First-principles data

Task: estimate the PBEsol result for GaNi3Mg2 (R-3m, #166).
Answer: a 4.958 Å, cell parameter along the c axis 11.37 Å, volumetric mass density 6.060 g/cm3, average nearest-neighbor distance 2.510 Å, d_min(Ni–first shell) 2.374 Å and distance from Ni to its farthest first-shell neighbor 2.849 Å

Q: What does rev-vdW-DF2 give for SnGe4STe4 (R3m) (-0.75% biaxial strain in the (11-20) plane)?
A: The out-of-plane strain ε_⊥ for the (11-20) orientation is 0.363 %.

Q: What does GFN1-xTB (tight binding) give for CSi13 (R3, #146)?
A: The speed of sound (shear waves, polycrystal) is 4.824 km/s and the Debye temperature (elastic) is 589.0 K.

Q: What does LDA give for PtAgMg2 (Fm-3m, #225) (at 8 GPa)?
A: The calculated band-gap energy is 0.00 eV.

Task: estimate the HSE06@PBE result for Al2GaInSb4 (Pmm2, #25) (at 1 GPa).
Answer: calculated band-gap energy 1.12 eV

Q: What does PBEsol give for Sb (P6/mmm, #191)?
A: The average DOS within approximately ±0.2 eV of the Fermi level is 0.548 states/eV per atom and the average band velocity magnitude at E_F is 15.33 10⁵ m/s.

Q: What does r2SCAN give for TeMoO6 (P4/mbm, #127) (at 10 GPa)?
A: The volume change is -5.897 %.

Q: What does MACE-MPA-0 (machine-learned potential) give for Al2MoTi (Pmmm, #47)?
A: The bulk modulus is 176 GPa.